formula, case, method, remark, result
oxygen interstitial close to the amorphous Al2O3/amorphous InGa3Zn2O8 interface, "2.9 Å into the amorphous Al2O3 from interface 2, bonded to 2 O at charge +2, bonded to 3 Al at charge -2", DFT-HSE06, one site in one model; one charge is only metastable; the glass itself may hold the carrier; this method missed its lab check, transition level above valence band of amorphous InGa3Zn2O8 (+2/+1) 0.28 eV; transition level below conduction band of amorphous InGa3Zn2O8 (+2/+1) 2.58 eV; transition level above valence band of amorphous Al2O3 (+2/+1) -0.04 eV; transition level below conduction band of amorphous Al2O3 (+2/+1) 5.48 eV
complex of one oxygen vacancy and 2 hydrogen atoms near the a-HfO2/a-InGa3Zn2O8 interface, 2.0 Å into the amorphous HfO2 from interface 1, DFT-r2SCAN, one site in one model; one charge is only metastable; the same calculation in HSE06 missed its lab check, transition level above valence band of amorphous InGa3Zn2O8 (+2/0) 2.83 eV